1. bare Cu(111) versus β-Si3N4(0001) with 6.0 OH and 6.0 NH per nm², initial uptake of HfCl4 after the inhibitor 3-hexyne (100 Pa; a layer with a one-molecule gap in each cell wherever it stays), precursor at 10 Pa: transition-state theory on optB88-vdW//r2SCAN+rVV10 (no better than guessing on published processes) (remark: r2SCAN+rVV10 missed its lab check on sticking probabilities; first steps on ideal surfaces, not a film's selectivity; the limits are for a further step that takes 1 s or no time; the slab has a lower form; this approach missed its lab check on selectivity; uptake on hydroxylated Si3N4 may be too low) lower limit of log10 of the uptake rate on Cu(111) over that on hydroxylated Si₃N₄ at 150 °C -8.1, lower limit of log10 of the uptake rate on Cu(111) over that on hydroxylated Si₃N₄ at 250 °C -9.6, lower limit of log10 of the uptake rate on Cu(111) over that on hydroxylated Si₃N₄ at 350 °C -4.6, upper bound on log₁₀(r_Cu(111)/r_Si₃N₄) for hydroxylated Si₃N₄ at 150 °C 6.5, upper bound on log₁₀(r_Cu(111)/r_Si₃N₄) for hydroxylated Si₃N₄ at 250 °C 6.2, upper bound on log₁₀(r_Cu(111)/r_Si₃N₄) for hydroxylated Si₃N₄ at 350 °C 6.0